Simulation summary

Compound, Case, Theory, Remark, "Adsorption energy for molecular (undissociated) adsorption, negative if favorable [eV]"
amorphous SiO2 with 4.1 OH/nm², "bis(ethylbenzene)molybdenum adsorbed on a full inhibitor layer of acetic acid (bound by AcOH + OH* → C2H3O2* + H2O; 3.4 per nm²), lateral cell area: 1.45 nm²", r²SCAN+rVV10, not checked against measurements; one patch of a glass that a learned potential made; the slab has a lower form, -0.70